DFT results

At the HSE06 hybrid DFT level, RhBiS2 in R-3m shows a second-order elastic constant C33 of 223.9 GPa, a second-order elastic constant C44 of 8.21 GPa and a Poisson's ratio (Hill) of 0.381. At the DFT (PBEsol) level, Ta5Pd in P4/mmm shows a second-order elastic constant C33 of 279.3 GPa, a second-order elastic constant C44 of 72.67 GPa, a Poisson's ratio (Hill) of 0.371, a longitudinal sound speed in the polycrystalline material of 4.246 km s⁻¹, a transverse sound velocity v_t of the polycrystalline aggregate of 1.920 km s⁻¹ and a Debye temperature (elastic) of 249.9 K.